First-principles data

Compound & Symmetry & System & Functional & Remark & Result \\
\hline
MnPdTe & R3m & - & HSE06 hybrid DFT & - & max. atomic spin moment m_s 4.426 μB \\
CuCdF5 & C2/m & - & HSE06 hybrid DFT & doubtful: the run may have ended in a false, metastable or unconverged electronic or spin state & max. atomic spin moment m_s 0.710 μB \\
MgMn3SSe3 & P3m1 & in the MgZn3SSe3 lattice & HSE06 hybrid DFT & - & max. atomic spin moment m_s 4.511 μB \\
CrNiF6 & R-3 & (0001) plane strained biaxially by -1% & DFT (PBEsol) & - & max. atomic spin moment m_s 1.772 μB; strain energy 0.392 meV/atom; average in-plane normal stress (+ tensile, − compressive) -0.561 GPa \\
zircon-type gadolinium vanadate & - & uniaxial strain ∥ [110]: +0.5% & HSE06 hybrid DFT & - & max. atomic spin moment m_s 6.844 μB \\
Mg2MnCl6 & C2/m & spins alternating (110) planes & B3PW91 & - & max. atomic spin moment m_s 4.546 μB \\
cesium hexafluoromanganate(IV) (Cs2MnF6) & P-3m1 & - & mBEEF & - & max. atomic spin moment m_s 2.776 μB \\
Li2FeBr5 & Cm & - & r2SCAN meta-GGA & - & max. atomic spin moment m_s 3.857 μB \\
Rb3MnO4 & I-42m & at 0.5 GPa & mBEEF & - & max. atomic spin moment m_s 1.683 μB \\
americium dibromide (AmBr2) & P21/c & - & HISS & - & max. atomic spin moment m_s 6.646 μB \\
Cs2InCrCl6 & Fm-3m & on the lattice of Cs2InCrBr6 & r2SCAN50 & - & max. atomic spin moment m_s 3.055 μB \\
YNiO2 & P4/mmm & on the lattice of LaNiO2 & AM05+U & doubtful & max. atomic spin moment m_s 0.050 μB \\